DFT results

Crystal, Symmetry, Theory, Result, measured
(1 0 2) In₂GeSe surface, I4̄2d, r2SCAN+rVV10, surface energy σ 0.6 J m⁻², -
Zn₂SiS₂, Imm2, DFT (r2SCAN), bulk modulus B 79 GPa, -
CuSiPS, R3m, "HSE06 with spin-orbit coupling where it matters, at 300 K", electron density-of-states effective mass (HSE06) 1.41 m_e, -
cuprous sulfide, Pn3̄m, hybrid DFT (HSE06), calculated lowest direct bandgap 2.80 eV; ρ 4.30 g/cm3; decomposition energy (negative if stable) 23 meV/atom, "Cu2S (rhombic, P21/c): density 5.6 g/cm³ (288 to 298 K); Cu2S (γ): smallest direct gap 1.7 eV (film, 300 K, transmission and reflection)"